* WVMg2O6 (space group P1, no. 1): r2SCAN+U+rVV10, with HSE06's ε∞ highest zone-centre vibrational frequency including the LO shift 816 cm⁻¹, total bandwidth of hyperbolic dispersion 417 cm⁻¹
* Sn2Ni5Li5O12 (space group C2, no. 5): r2SCAN+U, with HSE06's ε∞ highest zone-centre vibrational frequency including the LO shift 664 cm⁻¹
* Sr4V4O11 (space group C2): r2SCAN, with HSE06's ε∞ highest zone-centre vibrational frequency including the LO shift 920 cm⁻¹, zero-frequency birefringence 0.677
* FeCuBi2O6 (space group R3, no. 146): r2SCAN+U, with HSE06's ε∞ highest zone-centre vibrational frequency including the LO shift 601 cm⁻¹